r²SCAN on HSE06 geometries run on gallium(III) nitride, (Cd_Ga + In_Ga) complex, charge 0, spin 1/2, about Cs symmetry, nucleus: Ga with 4 N at 1.93 to 1.95 Å, 1.95 Å from the atom with the most spin, mean of 2 alike finished: ⁶⁹Ga quadrupolar coupling constant CQ = 11.4 MHz, site spin magnetisation (Voronoi-cell integration) = -0.004 electrons